{"compound": "monoclinic Tl2CoBr4", "space_group": "P21/m, monoclinic", "method": "PBEsol+DMFT at 600 K", "magnetic ions' share of the states at the poorer edge of that gap [%]": 42}
{"compound": "hexagonal ScBe2C2", "space_group": "P63/mmc, hexagonal", "method": "DFT-r2SCAN", "volume [Å³/atom]": 9.1}
{"compound": "RbNaBe2F6", "space_group": "C2/m", "method": "DFT-r2SCAN", "formation energy [eV/atom]": -3.33}
{"compound": "cubic ZrCoNi4", "space_group": "F-43m, cubic", "method": "DFT-r2SCAN", "largest atomic moment [μB]": 1.85, "magnetisation [T]": 0.41, "size of the spin polarisation at Fermi level [%]": 55, "lead of parallel spins over the best other order [meV per magnetic atom]": 49}